Calculations on La₂Ir₄ZnSb₃ in P4̄m2 with r²SCAN yield an interband part of Im ε(ω) at a photon energy of 0.5 eV of 35, an interband part of Im ε(ω) at a photon energy of 0.75 eV of 31, an interband part of Im ε(ω) at a photon energy of 1 eV of 24, an interband part of Im ε(ω) at a photon energy of 1.25 eV of 23, an interband part of Im ε(ω) at a photon energy of 1.5 eV of 21 and an interband part of Im ε(ω) at a photon energy of 2 eV of 16.
Calculations on CaNiPuS₃ in Cmcm with r²SCAN yield a heat of formation of -1.7 eV per atom.